Calculated properties

According to a collision-limit estimate on ωB97M(2)//PBE0-D3(BJ), the gas-phase reaction Co(CO)2(NO)(PEt3) → Co(CO)2(NO) + PEt3 (remark: not checked against measurements; the functionals disagree widely; far from the other functionals) has a log10 of an upper bound on the high-pressure rate constant in s⁻¹ (200 °C) of -14.5, a log10 of an upper bound on the high-pressure rate constant in s⁻¹ (300 °C) of -8.4 and a log10 of an upper bound on the high-pressure rate constant in s⁻¹ (400 °C) of -4.2.
At the ωB97X-D3(BJ) level, the reaction of WOF4 with HCOOH to form WO(HCOO)F3 and HF in the gas phase shows a W-O distance (new bond in the first product) of 2.04 Å, a W-O Mayer bond order (new bond in the first product) of 1.05, a Hirshfeld charge on the W in the first product of 0.93 e, a H-F distance (new bond in the second product) of 0.93 Å and a H-F Mayer bond order (new bond in the second product) of 0.97.